DFT results

HSE06 hybrid DFT predicts that 2H-LiNbSe2 [P63/mmc] has a net moment of 0.00 μB/atom.
Boltzmann equation in PET-MAD, on a structure that the potential relaxed and DFT didn't gives BaB2S4 [I422] (temperature: 300) a mean lattice thermal conductivity at 300 K by the Boltzmann equation in a learned potential of 9.75 W/(m K), a lattice thermal conductivity in its best direction at 300 K by the Boltzmann equation in a learned potential of 23.17 W/(m K), a lattice thermal conductivity in its worst direction at 300 K by the Boltzmann equation in a learned potential of 3.04 W/(m K), a ratio of the best direction's lattice thermal conductivity to the worst's at 300 K by the Boltzmann equation in a learned potential of 7.62, a mean lattice thermal conductivity with one isotope of each element at 300 K by the Boltzmann equation in a learned potential of 10.11 W/(m K) and a mean width of the phonons, as a share of their frequency, at 300 K by the Boltzmann equation in a learned potential of 1.7 %.
r²SCAN+rVV10 gives AsBa2I [R-3m] a density of 4.80 g/cm³, an energy above competing phases of -69 meV/atom and a cohesive energy of 4.00 eV/atom.
r²SCAN+rVV10 predicts that indium monotelluride [F-43m] has a ratio of the second-greatest to the greatest of the three principal plasma energies of 1.
r²SCAN with independent particles and HSE06's gap, at 589 nm predicts that Cd3Ga4MoO12 [Ia-3] has a birefringence at 589 nm, if that lies below the direct gap of 0.000 and a refractive index at 589 nm, if that lies below the direct gap of 2.32.
r2SCAN meta-GGA gives Ba3O5Zr [Immm] a volume of 18.1 Å³/atom.
DFT (PBEsol) gives MgTeTh2 [Fm-3m] a net moment of 0.00 μB/atom.
PBEsol, Reuss's bound at 300 K gives Er2NiGa3 [Cm] a Reuss bulk modulus at 300 K by PBEsol of 90.2 GPa.
the Bethe-Salpeter equation (on r²SCAN's bands) predicts that Cs2H5NaPt [P4/mmm] has a binding energy of the lowest singlet exciton by the Bethe-Salpeter equation of 0.381 eV and a separation of the lowest singlet from the first that isn't dark of 0.000 meV.
r2SCAN meta-GGA predicts that huntite-type holmium aluminum borate has an energy of formation of -3.09 eV/atom.
rev-vdW-DF2 gives CaInSbTe3 [C2/m] a density of 5.64 g/cm³, an energy above competing phases of 27 meV/atom and a states at Fermi level of 0.00 per eV per atom.
r2SCAN meta-GGA predicts that wurtzite-stannite Cu2CdGeS4 [Pmn21] has a density of 4.62 g/cm³, an energy above competing phases of -3 meV/atom and a cohesive energy of 3.58 eV/atom. When Cu2CdGeS4 (Pmn21) is measured, the density is 4.6 g/cm³ (orthorhombic, calculated from X-ray cell).
r²SCAN+rVV10 gives AsCl5Rb2 [I4mm] a volume of 29.9 Å³/atom.
HSE06 hybrid DFT predicts that cubic perovskite rubidium magnesium fluoride [Pm-3m] has a calculated band gap of 9.60 eV.
r2SCAN meta-GGA predicts that ordered BaHf0.875Ti0.125O3 [P4mm] (remark: without LO-TO splitting) has a top optical phonon of 792 cm-1.
optB86b-vdW predicts that tin(II) bromide iodide [Pnma] has a net moment of 0.00 μB/atom.